When the gas-phase reaction CH3NCHC(CH2)OH → CH3NCHCCH + H2O is calculated with transition-state theory on ωB97M-V//PBE0-D3(BJ) with Lindemann falloff (remark: this method missed its lab check on main-group rates), the log10 of the rate constant in s⁻¹ (300 °C, in 100 Pa of N2) is -17.0.
We ran r2SCAN + T-matrix and Boltzmann transport on a substitutional aluminum impurity at the indium site in c-indium(III) oxide (RTA solution at 300 K, 1×10²⁰ uncharged defects per cm³ on S₆ indium positions) (remark: this method missed its lab check) and found that its phonon frequency (below which 50% of the heat is carried) is 1.5 THz and its phonon mean free path (below which 50% of the heat is carried) is 120 nm.
We ran HSE06-D3(BJ) on r2SCAN+rVV10 geometries on one molecule of HCl on a pristine free-standing double layer of hexagonal SiO₂ (at the physisorption minimum) and found that its theoretical gap between the filled and empty levels at Γ (in a periodic sheet of 84 atoms) is 6.83 eV.
We ran PBEsol on r2SCAN+rVV10 geometries on a free-standing (011) slab of polar orthorhombic (Pca21) Hf₀.₅Zr₀.₅O₂ with 8 cation layers (P ∥ c, alternating Hf/Zr planes, 3 H₂O(ads)/37 Å² on each face) (remark: not checked against measurements; sensitive to the arrangement of H) and found that its vacuum level at the polarization's positive face minus that at its negative face is -2.08 eV.
When near-interfacial O_i defect in an a-HfO₂/a-InGaZn₄O₇ stack (a-HfO₂ side, 1.9 Å from interface 1, nearest neighbors 2 Hf and 1 O (q = +2), 4 Hf (q = -2)) is calculated with DFT-HSE06 (remark: one site in one model), the net spin moment (charge state -1) is 1 μB, the length of the O atom's shortest bond, to Hf (charge state -1) is 2.187 Å, the intrinsic atomic orbital (IAO) charge of the O atom (charge state -1) is -0.52 e and the largest Hirshfeld spin of one atom, on O (charge state -1) is 0.65 μB.
We ran DFT-r2SCAN on the 13 O atoms (those within 4 Å of the defect) at an O vacancy (charge 0; the missing O was bonded to 2 Ga and 1 Zn; nearest metals Zn at 1.6 Å, Ga at 1.6 Å, Ga at 1.6 Å, Ga at 3.1 Å and Ga at 3.3 Å) in a-In–Ga–Zn–O with cation ratio In:Ga:Zn = 1:2:1 (remark: not checked against measurements; a learned potential made the glass) and found that its mean initial-state O 1s binding-energy shift (relative to the same atoms without the defect) is -0.07 eV.
We ran transition-state theory on r2SCAN+rVV10 on the reaction HfCp2Cl2 → Hf(C5H5)2Cl* + Cl* (HfCp2Cl2 = dichlorobis(cyclopentadienyl)hafnium) at a full inhibitor layer of (dimethylamino)trimethylsilane (bound by SiMe3(NMe2) → SiC5H14N* + ½ H2; 1.9 per nm²) on bare (0001) face of ruthenium (at a gas pressure of 10 Pa, in a 1.57 nm² simulation cell) (remark: not checked against measurements; an unconfirmed saddle; the inhibitors move aside, over an unknown barrier; with estimated vibrations) and found that its log10 of the prefactor of the reaction from the adsorbed state in s⁻¹ (250 °C) is 11.6 and its log10 of the rate constant of the reaction from the adsorbed state in s⁻¹ (250 °C) is 6.9.
We ran r2SCAN+rVV10 on r2SCAN geometries on an excess K atom in non-crystalline MgAl₂O₄ (EF at midgap) (remark: not checked against measurements; a learned potential made the glass) and found that its most stable charge state is 1 e.
When CCHCHCHCC on the Al-terminated (100) surface of RuAl is calculated with rev-vdW-DF2, the shortest bond from adsorbate C to surface Al is 1.91 Å, the shortest bond from adsorbate C to surface Ru is 2.19 Å, the longest C-C bond length within the adsorbate is 1.48 Å and the longest C-H bond length within the adsorbate is 1.10 Å.
When gaseous FeS⁻ (sextet, anion of: iron monosulfide) is calculated with ωB97X-D3(BJ) (remark: a ground state's spin is unsure), the zero-point energy is 0.030 eV and the harmonic wavenumber is 478 cm-1.
We ran HISS on the complex formed by a missing carbon atom and a missing carbon atom in 4H-silicon carbide (both on k sites of C, spin moment 1 μB in charge state +1 and 0 μB in charge state 0) (remark: such values missed their lab check) and found that its relaxation energy (charge +1, from the geometry of charge 0) is 0.55 eV, its Huang Rhys factor (charge +1, from the geometry of charge 0) is 11, its effective phonon energy (charge +1, along the +1/0 configuration coordinate) is 46 meV, its relaxation energy (charge 0, from the geometry of charge +1) is 0.59 eV, its Huang Rhys factor (charge 0, from the geometry of charge +1) is 10 and its effective phonon energy (charge 0, along the +1/0 configuration coordinate) is 51 meV.
We ran r2SCAN+rVV10//PBE0-D3(BJ) on the gas-phase reaction Al(N(CH3)2)2(dmap) → AlH(N(CH3)2)(dmap) + CH3NCH2 (dmap: 1-dimethylamino-2-propoxide) (remark: the same calculation in ωB97M-V missed its lab check on main-group barriers) and found that its activation enthalpy at 298 K (one step) is 197.7 kJ/mol.
We ran DFT-r2SCAN on Cl trapped at a vacancy of Au in AuAl2 (Fm-3m) (Cl next to 8 Al) (remark: not checked against measurements) and found that its binding energy of interstitial Cl to the vacancy (positive if they attract, without zero-point energy) is 2.90 eV.
We ran DD-PBE0 on oxygen vacancy containing a single hydrogen atom, low-density amorphous InGaZnO₄, 4.75 g/cc (24 sites able to capture electrons sampled, EF − E_CBM = 0) (remark: a learned potential made the glass; not checked against measurements) and found that its share of sites whose stable charge is -1 is 88 % and its share of sites whose stable charge is +1 is 12 %.
When Ir(111) with adsorbed N₂H₄ is calculated with rev-vdW-DF2, the shortest bond from adsorbate N to surface Ir is 2.14 Å, the N-H bond length within the adsorbate is 1.03 Å and the N-N bond length within the adsorbate is 1.49 Å.
We ran CCSD(T)//PBE0-D3(BJ) on the gas-phase reaction Al(CH2CHCH2)I2 → Al(CH2CHCH)I + HI (remark: the same calculation in ωB97M-V missed its lab check on main-group barriers; the saddle lies below the separated products) and found that its activation enthalpy at 298 K (one step) is 216.2 kJ/mol.
We ran PBEsol on r2SCAN+rVV10 geometries on perovskite SrTiO3 with 1 Ba for Sr in 4 formula units ((001) film at 0% biaxial strain, space group Pm, pseudocubic axes a ≤ b) (remark: not checked against measurements; for one orientation of the dopants) and found that its mean Born effective charge of Ti along a is 6.93 e, its mean Born effective charge of Ti along b is 6.93 e, its mean Born effective charge of Ti along c is 7.01 e, its mean Born effective charge of O along a is -3.18 e, its mean Born effective charge of O along b is -3.18 e and its mean Born effective charge of O along c is -3.21 e.
We ran PBEsol ΔSCF on r2SCAN+rVV10 geometries on a surface Hf atom (bonded to 6 O, and to N of the adsorbate; 1.7 Å below the adsorbate-free surface's top heavy atom; one of 2 alike) beside intact adsorbed Hf(NMe2)4 on hydroxylated monoclinic HfO2(-111), with 2.3 terminal OH and 2.3 bridging OH per nm² (coverage 0.76 per nm²) (remark: its lab check passed, but had no case like this; at best metastable, as a reacted form is lower; less sure for a transition metal in a compound) and found that its core-level Hf 4f7/2 binding-energy shift (relative to the substrate's own line) is -0.06 eV.
We ran B2GP-PLYP-D3(BJ)//ωB97X-D3(BJ) on the gas-phase dissociative electron attachment e⁻ + TaEt → Ta + C2H5⁻ (remark: not checked against measurements; an atom's spin-orbit lowering may be too small) and found that its thermochemical threshold energy at 0 K is 2.66 eV.
When the reaction MoO2Cl2 → MoOCl2* + O* at a full inhibitor layer of hexanethiol (bound by HexSH → C6H13* + S* + ½ H2; 2.6 per nm²) on bare (110) face of molybdenum (at a gas pressure of 10 Pa, in a 1.54 nm² simulation cell) is calculated with transition-state theory on rev-vdW-DF2//r2SCAN+rVV10 (remark: not checked against measurements; from a constrained structure, not a true saddle; other bonds change too; the inhibitors move aside, over an unknown barrier; the product can fall back, so it assumes a further step that takes 1 s; with estimated vibrations), the log10 of the net rate per site in s⁻¹, ignoring competing reactions (250 °C) is 1.6, the log10 of the net rate per site in s⁻¹, ignoring competing reactions (400 °C) is 1.2 and the log10 of the net rate per site in s⁻¹, ignoring competing reactions (550 °C) is -0.7.
We ran r2SCAN+rVV10 on the Rh(111)/Pca2_1-HfO₂(111)/Rh(111) junction in short circuit (single-domain film of 6 cation layers, sharp interfaces, fcc Rh electrodes strained to the film lattice, P relative to cubic fluorite) (remark: not checked against measurements) and found that its out-of-plane electric field in the film (negative if it opposes the polarization) is 0.7 MV/cm.
We ran B2GP-PLYP-D3(BJ)//ωB97X-D3(BJ) on the gas-phase dissociative ionization e⁻ + SiMe3(Me-amd) → SiMe3⁺ + Me-amd + 2 e⁻ (Me-amd: N,N'-dimethylacetamidinato) (remark: not checked against measurements) and found that its thermochemical threshold energy at 0 K is 10.35 eV.
When C54 TiSi2(001) with 3.8 O atoms per nm², deposited at random and annealed (mean of 2 samples, 157 Å² surface cell, with a the shortest axis and c the longest) is calculated with PBEsol + Boltzmann transport (remark: the same calculation in r2SCAN missed its lab check on pure metals; the bare face reconstructs in this cell), the diffuseness 1 - p of electron scattering (share of drift momentum lost, 0 if specular) is 0.747, the added resistivity times thickness per surface of a thick film (averaged over current directions) is 12.32 μΩ cm nm, the added resistivity times thickness per surface of a thick film (current along [100]) is 13.40 μΩ cm nm and the added resistivity times thickness per surface of a thick film (current along [010]) is 11.23 μΩ cm nm.
We ran transition-state theory on rev-vdW-DF2//r2SCAN+rVV10 on the reaction N-H* + MoOF4 → N-MoOF3* + HF at a full inhibitor layer of acetic acid (bound by AcOH + NH2* → C2H3O2* + NH3; 4.3 per nm²) on amorphous Si3N4 with 4.3 NH2 and 4.3 NH per nm² (1.16 nm² cell, gas at 10 Pa) (remark: not checked against measurements; its edge-sharing tetrahedra may be unusually reactive; one patch of a glass that a learned potential made; the slab has a lower form; with estimated vibrations) and found that its Arrhenius activation energy of desorption of the gaseous product (400 °C) is 0.41 eV and its log10 of the rate constant of desorption of the gaseous product in s⁻¹ (400 °C) is 11.1.
We ran r2SCAN+rVV10 on the reaction Si-O + H2 → Si-H + H-O of one molecule with one Si-O bond in SiO₂ (amorphous, Si:OH = 6:1, model formula Si₃₆O₇₅H₆) (a single typical 1.61 Å bond between the attacked Si (bound to 4 O) and the leaving O (bound to 2 Si, bond angle 157°)) (remark: this method missed its lab check on reaction energies; the glass is a bond-switching model) and found that its reaction energy (from the free gas and the empty glass, negative if favourable) is 1.29 eV.
We ran RPBE on a single copper adatom on copper (111) with gallium on a quarter of the top-layer lattice sites (remark: the same calculation in r2SCAN+rVV10 missed its lab check on metal adatoms; the added element's arrangement is assumed) and found that its adsorption energy from the free atom (negative if bound) is -2.229 eV.
We ran PBE0-D3(BJ)//ωB97X-D3(BJ) on the gas-phase dissociative ionization e⁻ + RuEt → Ru + C2H5⁺ + 2 e⁻ (remark: not checked against measurements; a species has a lower, rearranged form; an atom's spin-orbit lowering may be too small) and found that its thermochemical threshold energy at 0 K is 10.22 eV.
When an isolated pair of neutral O and Ne atoms (lowest electronic state found, positive if the Ne end is positive) is calculated with scalar-relativistic r2SCAN, the dipole moment (2.2 Å apart) is 0.17 D, the dipole moment (2.4 Å apart) is 0.09 D and the dipole moment (2.6 Å apart) is 0.05 D.
When aluminum-doped HfO₂, monoclinic P21/c polymorph, 12.5% cation-site substitution, 3.12% of O sites vacant as compensation (εxx = εyy = +2% referred to the polar phase's (111) plane, this phase's own lowest-energy orientation, one SQS realization, Hf₂₈Al₄O₆₂) is calculated with HSE06 on r2SCAN+rVV10 geometries (remark: not checked against measurements; the monoclinic phase is strongly distorted), the theoretical band gap (counting any defect levels) is 5.49 eV.
We ran PBEsol (partly with r2SCAN force constants) + T-matrix and Boltzmann transport on a substitutional nitrogen dopant in diamond cubic silicon (1×10²⁰ cm⁻³ defects in the -1 charge state, N displaced from the lattice site on relaxation, without phonon–carrier scattering) (remark: the same calculation in r2SCAN missed its lab check on dopants that give free carriers; from a small supercell, whose images affect the defect strongly; sensitive to a small gap between the defect's levels) and found that its mean phonon-defect scattering rate (1 THz) is 0.93 ns⁻¹, its mean phonon-defect scattering rate (1.5 THz) is 7.2 ns⁻¹, its mean phonon-defect scattering rate (2 THz) is 55 ns⁻¹, its mean phonon-defect scattering rate (3 THz) is 150 ns⁻¹, its mean phonon-defect scattering rate (4 THz) is 100 ns⁻¹ and its mean phonon-defect scattering rate (6 THz) is 130 ns⁻¹.
When ruthenium hopping between interstitial positions in Ta₄N₃ (I4/mmm, No. 139) (alloy with ordered site occupancies) is calculated with DFT-r2SCAN, the Bader charge of Ru (at the transition state) is -1.41 e, the magnetic moment of Ru (at the transition state) is 0.0 μB, the relaxation volume (at the transition state) is 22.5 Å³, the shortest Ru-Ta distance (at the transition state) is 2.32 Å and the shortest Ru-N distance (at the transition state) is 2.86 Å.
We ran ωB97M-V//ωB97X-D3(BJ) on gaseous Mo(CH3)I3 (remark: the singlet is spin-contaminated, so the true gap may be twice this) and found that its energy of the singlet relative to the triplet is 36.2 kJ/mol.